First-principles data

Formula	Symmetry	Method	Permittivity at 633 nm (ε1)	Permittivity at 633 nm (ε2)
Hf4C2SbTe	P-6m2	r2SCAN	-2.4	15
TaPt3Zn2	P4/mmm	r2SCAN	-6.0	24